Simulation summary

With r²SCAN, we obtain for PdSrBaO$_{3}$ [Imm2, orthorhombic] a single-crystal elastic constant C11 of 139 GPa, a single-crystal elastic constant C12 of 53.9 GPa, a single-crystal elastic constant C13 of 60.0 GPa, a single-crystal elastic constant C22 of 250 GPa, a single-crystal elastic constant C23 of 56.1 GPa and a single-crystal elastic constant C33 of 219 GPa.